First-principles data

At the PBEsol level, a 2D slab of GeSe$_{2}$ (in the HfSe$_{2}$ lattice) shows a ⟨d$_{NN}$⟩ of 2.597 Å, an out-of-plane distance between the outermost atoms of 2.932 Å and a ⟨d⟩ from the Ge site to its 6 NNs of 2.597 Å.

According to PBE, trigonal Nb2WCN2 [P3m1] (+1.6% uniaxial strain along [0001], other dimensions held) has a ⟨d$_{NN}$⟩ of 2.219 Å, a shortest Nb nearest-neighbour distance of 2.229 Å and a longest Nb bond length in the first coordination shell of 2.299 Å.

At the rev-vdW-DF2 level, Ge2SeS [Pmc21] (+2.4% biaxial strain in the (001) plane, other dimensions held) shows a ⟨d$_{NN}$⟩ of 2.492 Å, a shortest Ge nearest-neighbour distance of 2.426 Å and a longest Ge bond length in the first coordination shell of 2.609 Å.

At the PBEsol level, B3 MgO (in the ZnO lattice) shows a ⟨d$_{NN}$⟩ of 1.970 Å and a ⟨d⟩ from the Mg site to its 4 NNs of 1.970 Å.

At the r²SCAN level, Heusler LiAg$_{2}$In (under uniaxial strain of +2% in the [111] direction, other dimensions fixed) shows a ⟨d$_{NN}$⟩ of 2.848 Å, a shortest Li nearest-neighbour distance of 2.845 Å and a longest Li bond length in the first coordination shell of 2.923 Å.

At the PBEsol level, MgPbSSe [P3m1] (on the lattice of MgCdSSe) shows a ⟨d$_{NN}$⟩ of 2.438 Å and a ⟨d⟩ from the Pb site to its 4 NNs of 2.696 Å.

According to PBE, ordered Mg$_{0.5}$Zn$_{0.5}$O [R-3m, rhombohedral] ([11-20]–[1-100] shear strain: +3.6%) has a ⟨d$_{NN}$⟩ of 2.119 Å, a shortest Mg nearest-neighbour distance of 2.102 Å and a longest Mg bond length in the first coordination shell of 2.164 Å.

At the r²SCAN level, CdHg$_{2}$Zn$_{2}$S$_{5}$ [Imm2, orthorhombic] (ε$_{biax}$ = +1.5% in the (010) plane, all other strains zero) shows a ⟨d$_{NN}$⟩ of 2.435 Å, a shortest Hg nearest-neighbour distance of 2.578 Å and a longest Hg bond length in the first coordination shell of 2.585 Å.

According to LDA, Ge3Si7 [Cm] (+3% shear strain between [001] and [010]) has a ⟨d$_{NN}$⟩ of 2.346 Å, a shortest Si nearest-neighbour distance of 2.336 Å and a longest Si bond length in the first coordination shell of 2.383 Å.

According to PBEsol, TiTaC [P3m1] (on the lattice of TiMoC) has a ⟨d$_{NN}$⟩ of 2.102 Å and a ⟨d⟩ from the Ta site to its 3 NNs of 2.141 Å.

At the PBEsol level, LiNbO2 [P63/mmc] (+3% biaxial strain in the (0001) plane, other dimensions held) shows a ⟨d$_{NN}$⟩ of 2.154 Å, a shortest Li nearest-neighbour distance of 2.157 Å and a longest Li bond length in the first coordination shell of 2.157 Å.

At the r²SCAN level, SnGe$_{4}$Si$_{7}$ [Cm, monoclinic] (under uniaxial strain of +2.25% in the [010] direction, other dimensions fixed) shows a ⟨d$_{NN}$⟩ of 2.401 Å, a shortest Si nearest-neighbour distance of 2.341 Å and a longest Si bond length in the first coordination shell of 2.548 Å.

According to PBEsol, a 2D slab of ScBCO has a ⟨d$_{NN}$⟩ of 1.819 Å, an out-of-plane distance between the outermost atoms of 3.054 Å, a cell length a of 2.984 Å and a ⟨d⟩ from the Sc site to its 4 NNs of 1.983 Å.

According to PBE, a 2D slab of InI has a ⟨d$_{NN}$⟩ of 3.240 Å, an out-of-plane distance between the outermost atoms of 3.444 Å, a cell length a of 4.940 Å and a ⟨d⟩ from the I site to its 5 NNs of 3.447 Å.

At the LDA level, a 2D slab of Bi$_{3}$O$_{4}$ shows a ⟨d$_{NN}$⟩ of 2.344 Å, an out-of-plane distance between the outermost atoms of 7.560 Å, a cell length a of 3.646 Å and a mean first-shell distance at the O site of 2.473 Å.

According to r²SCAN, a 2D slab of WMo$_{3}$SSe$_{7}$ (isotropic in-plane strain of +2%) has a ⟨d$_{NN}$⟩ of 2.513 Å, an out-of-plane distance between the outermost atoms of 3.357 Å, a shortest Se nearest-neighbour distance of 2.542 Å and a longest Se bond length in the first coordination shell of 2.563 Å.

According to PBEsol, WPtNi [Imm2, orthorhombic] ([001]–[100] shear strain: +2.4%) has a ⟨d$_{NN}$⟩ of 2.619 Å, a shortest Pt nearest-neighbour distance of 2.618 Å and a longest Pt bond length in the first coordination shell of 2.715 Å.

According to PBEsol, a 2D slab of SnPt$_{4}$Se$_{10}$ (isotropic in-plane strain of +1%) has a ⟨d$_{NN}$⟩ of 2.517 Å, an out-of-plane distance between the outermost atoms of 2.979 Å, a shortest Se nearest-neighbour distance of 2.502 Å and a longest Se bond length in the first coordination shell of 2.710 Å.

According to PBE, PdHfO3 [R-3] (on the lattice of NiHfO3) has a ⟨d$_{NN}$⟩ of 2.022 Å and a ⟨d⟩ from the Pd site to its 6 NNs of 2.167 Å.

According to PBE, In$_{3}$SbP$_{2}$ [I-4m2, tetragonal] (ε$_{biax}$ = -1.5% in the (110) plane, all other strains zero) has a ⟨d$_{NN}$⟩ of 2.624 Å, a shortest P nearest-neighbour distance of 2.591 Å and a longest P bond length in the first coordination shell of 2.594 Å.

According to PBEsol, MgReS$_{4}$ [P2/m, monoclinic] (in the MnReS$_{4}$ lattice) has a ⟨d$_{NN}$⟩ of 2.177 Å and a ⟨d⟩ from the Mg site to its 6 NNs of 2.373 Å.

According to PBEsol, a 2D slab of HfMoS$_{4}$ has a ⟨d$_{NN}$⟩ of 2.435 Å, an out-of-plane distance between the outermost atoms of 3.154 Å, a cell length a of 3.284 Å, a b-axis length of 5.813 Å and a ⟨d⟩ from the Hf site to its 6 NNs of 2.518 Å.

According to PBEsol, ordered In$_{0.5}$Ga$_{0.5}$Sb [P3m1, trigonal] (in the InAlSb$_{2}$ lattice) has a ⟨d$_{NN}$⟩ of 2.705 Å and a ⟨d⟩ from the Ga site to its 4 NNs of 2.698 Å.

According to r²SCAN, ordered Ge$_{0.0625}$Si$_{0.9375}$ [Amm2, orthorhombic] (ε$_{biax}$ = +1.5% in the (010) plane, all other strains zero) has a ⟨d$_{NN}$⟩ of 2.374 Å, a shortest Ge nearest-neighbour distance of 2.410 Å and a longest Ge bond length in the first coordination shell of 2.423 Å.

According to r²SCAN, CuInO$_{2}$ [R-3m, rhombohedral] (in the CuRhO$_{2}$ lattice) has a ⟨d$_{NN}$⟩ of 1.844 Å and a ⟨d⟩ from the In site to its 6 NNs of 2.085 Å.

According to r²SCAN, Mg$_{10}$TlIn [C2, monoclinic] (ε$_{biax}$ = -3.6% in the (001) plane, all other strains zero) has a ⟨d$_{NN}$⟩ of 3.052 Å, a shortest In nearest-neighbour distance of 3.055 Å and a longest In bond length in the first coordination shell of 3.154 Å.

According to PBE, TaWC$_{2}$ [R-3m, rhombohedral] (under uniaxial strain of +2.4% in the [1-100] direction, other dimensions fixed) has a ⟨d$_{NN}$⟩ of 2.218 Å, a shortest Ta nearest-neighbour distance of 2.233 Å and a longest Ta bond length in the first coordination shell of 2.260 Å.

At the PBE level, a 2D slab of CrSiTe$_{3}$ (isotropic in-plane strain of +2%) shows a ⟨d$_{NN}$⟩ of 2.557 Å, an out-of-plane distance between the outermost atoms of 3.384 Å, a shortest Cr nearest-neighbour distance of 2.803 Å and a longest Cr bond length in the first coordination shell of 2.803 Å.

According to PBE, PtCoPd [P3m1] (on the lattice of FeCoPd) has a ⟨d$_{NN}$⟩ of 2.512 Å and a ⟨d⟩ from the Pt site to its 12 NNs of 2.665 Å.

At the PBE level, a 2D slab of SnSSe shows a ⟨d$_{NN}$⟩ of 2.698 Å, an out-of-plane distance between the outermost atoms of 3.338 Å, a cell length a of 3.707 Å and a ⟨d⟩ from the Sn site to its 6 NNs of 2.715 Å.

According to r²SCAN, Mg$_{2}$Zn$_{2}$SSe$_{3}$ [Pm, monoclinic] (in the Cd$_{2}$Zn$_{2}$SSe$_{3}$ lattice) has a ⟨d$_{NN}$⟩ of 2.470 Å and a ⟨d⟩ from the Mg site to its 4 NNs of 2.557 Å.

At the r²SCAN level, LaGe [Pnma] (on the lattice of LaSi) shows a ⟨d$_{NN}$⟩ of 2.880 Å and a ⟨d⟩ from the Ge site to its 2 NNs of 2.631 Å.